Computed values

- Sr₄Li₃Sn (Pmm2): PET-OMat-S (machine-learned potential) K_0 16 GPa
- ZnCoO2 (Pmmm): rigid-ion Morse (force field) (remark: doubtful) K_0 173 GPa
- WOs₃ (Pmmn): MACE-MPA-0 (machine-learned potential) K_0 386 GPa
- Mg₅RhCu (P4/mmm), at the lattice parameters of Mg₅RhAg: HSE06 K_0 49 GPa
- La₆Co₂Pd (P3̄1c): PBEsol K_0 23 GPa
- CaPdInGe (R3m): PET-MAD-S 1.6 (machine-learned potential) K_0 58 GPa
- Ni2Cu2Sn3 (Amm2): r2SCAN K_0 94 GPa
- NbW₃Se₇Te (P3m1): r2SCAN+D3(BJ) K_0 48 GPa